the first transition state in the aqueous cleavage of the Si-O bond of Si(OH)-O at a bridgehead of the cage Si(OSiH2O)3SiH (a cluster model of SiO2) by acid hydrolysis with H3O⁺ (3 further explicit waters, etchant at 1 mol/L, associative path; at this point: Si-O forms and H transfer) was studied in B3LYP-D4/C-PCM, where its r(Si–O_leaving) equals 1.722 Å, its imaginary frequency magnitude equals 78 1/cm, its length of the forming Si–O bond equals 2.162 Å and its angle of the bond being formed to the leaving-group bond equals 180 °.
the second transition state in the aqueous cleavage of the Si-O bond of Si(OH)3-OAs(OH)2 (a cluster model of arsenic-doped oxide) by F⁻ (3 further explicit waters, etchant at 1 mol/L, associative path; at this point: Si-O breaks) was studied in B3LYP-D4/C-PCM, where its r(Si–O_leaving) equals 2.295 Å and its imaginary frequency magnitude equals 177 1/cm.
Within B3LYP-D4/C-PCM, the first transition state in the aqueous cleavage of the Si-O bond of Si(NHSiH3)2(OH)-OSiH3 (a cluster model of silicon oxynitride) by HF2⁻ (3 further explicit waters, etchant at 1 mol/L, associative path; at this point: Si-F forms) is found to have a r(Si–O_leaving) of 1.673 Å, an imaginary frequency magnitude of 100 1/cm, a length of the forming Si–F bond of 2.285 Å and an angle of the bond being formed to the leaving-group bond of 179 °.
Within B3LYP-D4/C-PCM, the second transition state in the aqueous cleavage of the Si-O bond of Si(OSiH3)3-OH (a cluster model of SiO2) by NH2OH (by its O) (3 further explicit waters, etchant at 1 mol/L, associative path; at this point: H transfer) is found to have a r(Si–O_leaving) of 1.809 Å and an imaginary frequency magnitude of 964 1/cm.
the second intermediate in the aqueous cleavage of the Si-O bond of Si(OH)2-O in the ring Si(OH)2O(Si(OH)2O)2 (a cluster model of strained SiO2) by HF with H3O⁺ (3 further explicit waters, etchant at 1 mol/L, its parts already together, associative path; at this point: adduct) was studied in B3LYP-D4/C-PCM, where its r(Si–O_leaving) equals 2.048 Å, its Si–F distance to the incoming group equals 1.668 Å and its angle between the newly formed bond and the leaving-group bond equals 175 °.
the intermediate in the aqueous cleavage of the Si-O bond of SiH-O at a corner of the cage Si4O6, whose other corners bear H (a cluster model of hydrogen silsesquioxane) by HF (3 further explicit waters, etchant at 1 mol/L, associative path; at this point: adduct) was studied in B3LYP-D4/C-PCM, where its r(Si–O_leaving) equals 1.714 Å, its Si–F distance to the incoming group equals 1.774 Å and its angle between the newly formed bond and the leaving-group bond equals 90 °.
Within B3LYP-D4/C-PCM, the intermediate in the aqueous cleavage of the Si-O bond of Si(OH)3-OSi(OH)3 (a cluster model of SiO2) by acid hydrolysis with H3O⁺ (1 further explicit water, etchant at 1 mol/L, associative path; at this point: adduct) is found to have a r(Si–O_leaving) of 1.819 Å.
the third transition state in the aqueous cleavage of the Si-O bond of Si(OH)2-O in the ring Si(OH)2O(Si(OH)2O)3 (a cluster model of SiO2) by HF (3 further explicit waters, etchant at 1 mol/L, associative path; at this point: H transfer) was studied in B3LYP-D4/C-PCM, where its r(Si–O_leaving) equals 1.886 Å and its imaginary frequency magnitude equals 673 1/cm.
the third transition state in the aqueous cleavage of the Si-O bond of Si(OH)3-OSiH3 (a cluster model of SiO2) by HF2⁻ with NH4⁺ (3 further explicit waters, etchant at 1 mol/L, its parts already together, associative path; at this point: Si-O breaks) was studied in B3LYP-D4/C-PCM, where its r(Si–O_leaving) equals 2.235 Å and its imaginary frequency magnitude equals 138 1/cm.
Within B3LYP-D4/C-PCM, the second intermediate in the aqueous cleavage of the Si-O bond of Si(OH)2F-OSi(OH)3 (a cluster model of SiO2) by water (helped by acetic acid) (3 further explicit waters, etchant at 1 mol/L, associative path; at this point: adduct) is found to have a r(Si–O_leaving) of 1.892 Å.
Within B3LYP-D4/C-PCM, the second transition state in the aqueous cleavage of the Si-O bond of Si(CH3)(OH)2-OSi(OH)3 (a cluster model of a low-k organosilicate) by H3PO4 (3 further explicit waters, etchant at 1 mol/L, associative path; at this point: Si-O breaks and H transfer) is found to have a r(Si–O_leaving) of 1.874 Å and an imaginary frequency magnitude of 382 1/cm.
the first intermediate in the aqueous cleavage of the Si-O bond of Si(OH)2-O in the ring Si(OH)2O(SiH2O)4 (a cluster model of SiO2) by HF with H3O⁺ (3 further explicit waters, etchant at 1 mol/L, its parts already together, associative path; at this point: adduct) was studied in B3LYP-D4/C-PCM, where its r(Si–O_leaving) equals 1.767 Å, its Si–F distance to the incoming group equals 1.726 Å and its angle between the newly formed bond and the leaving-group bond equals 176 °.
Within B3LYP-D4/C-PCM, the first transition state in the aqueous cleavage of the Si-O bond of SiH(OH)2-OSiH3 (a cluster model of hydrogen silsesquioxane) by acid hydrolysis with H3O⁺ (3 further explicit waters, etchant at 1 mol/L, associative path; at this point: Si-O forms and H transfer) is found to have a r(Si–O_leaving) of 1.807 Å, an imaginary frequency magnitude of 304 1/cm, a length of the forming Si–O bond of 1.988 Å and an angle of the bond being formed to the leaving-group bond of 175 °.
Within B3LYP-D4/C-PCM, the second transition state for Si–O bond breaking in aqueous SiO₂ etching by H2O with the aid of H₃PO₄ (cluster model Si(OH)F₂-OSi(OH)₃) (3 further explicit waters, etchant at 1 mol/L, associative path; at this point: H transfer) is found to have a r(Si–O_leaving) of 1.671 Å and an imaginary frequency magnitude of 359 1/cm.
the TS3 structure on the aqueous-phase pathway for Si–O scission of Si(OH)₃-OSiH₃ (a molecular model of SiO₂) by the H₂PO₄⁻ anion (3 further explicit waters, etchant at 1 mol/L, associative path; at this point: Si-O breaks) was studied in B3LYP-D4/C-PCM, where its r(Si–O_leaving) equals 2.368 Å and its imaginary frequency magnitude equals 104 1/cm.
the transition state of the gas-phase reaction Hf(CH3O)3Cp + cyclo[OSiH2OSiH2OSiH2] → Hf(OSiH2OSiH2OSiH2OCH3)(CH3O)2Cp (singlet path; second reactant: a molecular model of a siloxane ring of three Si; surface modeled: silica) was studied in ωB97X-D3(BJ), where its length of the forming Si–O bond equals 1.82 Å and its Mayer bond order of the developing silicon–oxygen bond equals 0.68.